Computed values

SnSiGeC (space group Pmm2, No. 25); MACE-MPA-0 (machine-learned potential) (remark: doubtful: the cell and its end members may not have kept one structure); alloy formation enthalpy from the P-4m2 parent compounds SnSiGe2 and SnSiC2: 103.0 meV per atom